The reaction C4H10O3P* + H2O → BuPO3H2 + OH* at a full inhibitor layer of butylphosphonic acid (bound by BuPO3H2 + OH* → PC4H10O3* + H2O; 0.7 per nm²) on methylated a-SiO₂ (SiOCH model) with 2.8 Si-CH₃ and 1.4 OH per nm² (1.45 nm² cell, gas at 10 Pa) was studied in transition-state theory on HSE06-D3(BJ)//r²SCAN+rVV10 (remark: r2SCAN+rVV10 missed its lab check on layers' densities and losses; one patch of a glass that a learned potential made; the products lie above the transition state; the saddle covers only an earlier part of the step; the slab may have a lower form), where its Arrhenius activation energy of the reaction from the adsorbed state at 250 °C equals 0.67 eV, its log10 k_fwd (k_fwd in s⁻¹, adsorbed reactant) at 250 °C equals 5.5 and its log10 of the reaction probability at 250 °C equals -6.4.